DFT results

Ta2W2Se7Te (#6), niobium atom occupying a tantalum lattice site (next to 5 Se and 1 Te), 1-in-4 replacement
functional: rVV10
substitution energy: -0.26 eV

Au2Ag7Sn3 (Amm2), Ga substituting for Sn (next to 6 Ag and 6 Sn), 1 in 9
functional: r²SCAN
remark: doubtful
substitution energy: -0.43 eV

MgLaNi2P2 (P-3m1), Li substituting for Mg, 1 in 4
functional: r²SCAN
substitution energy: -0.19 eV

zirconium monotelluride (ZrTe) (#187), selenium atom occupying a tellurium lattice site, 1-in-18 replacement
functional: r²SCAN
substitution energy: -0.73 eV

MnPd9Au2 (#123), copper atom occupying a gold lattice site, 1-in-4 replacement
functional: r²SCAN
substitution energy: 0.11 eV

CsMo3S3 (#176), titanium atom occupying a molybdenum lattice site, 1-in-12 replacement
functional: PET-OMat-S+D3(BJ) (machine-learned potential)
substitution energy: -0.72 eV

SrMgPdGe2 (#119), indium atom occupying a palladium lattice site, 1-in-5 replacement
functional: HSE
substitution energy: 0.74 eV

CaRuRhC2 (#119), palladium atom occupying a ruthenium lattice site, 1-in-5 replacement
functional: TPSS
remark: doubtful: it includes the strain energy of another functional's geometry
substitution energy: 0.49 eV